ωB97M-V//ωB97X-D3(BJ) predicts that gaseous NbH4 (name: niobium tetrahydride) (remark: not checked against measurements) has a first vertical ionization energy of 8.40 eV, an adiabatic IE with rearrangement upon ionization of 7.71 eV, a VEA of 1.51 eV, an adiabatic electron affinity EA_ad of 1.74 eV and a VDE (anion) of 1.87 eV.

ωB97M-V//ωB97X-D3(BJ) predicts that gaseous Ru(allyl)(CO)2 (name: (allyl)dicarbonylruthenium) (remark: not checked against measurements) has a first vertical ionization energy of 8.35 eV, an AIE of 7.23 eV, a VEA of 1.37 eV, an adiabatic electron affinity EA_ad of 1.54 eV and a VDE (anion) of 1.75 eV.